formula & system & theory & remark & decadic logarithm of the molecular desorption rate constant in s⁻¹ at 150 °C & decadic logarithm of the molecular desorption rate constant in s⁻¹ at 250 °C \\
\hline
amorphous SiO2 with a methylated surface, used as a model of SiOCH, having 2.8 Si-CH3 and 1.4 OH per square nanometer & tricarbonyl(1,3-cyclohexadiene)ruthenium adsorbed on a full inhibitor layer of bis(dimethylamino)dimethylsilane (bound by SiMe2(NMe2)2 + H* → SiC4H12N* + C2H7N; 0.7 per nm²), slab cell with a surface area of 1.45 nm² & transition-state theory on ωB97M-V//r2SCAN+rVV10 & not checked against measurements; one patch of a glass that a learned potential made; the slab may have a lower form; with estimated vibrations & 11.1 & 12.4 \\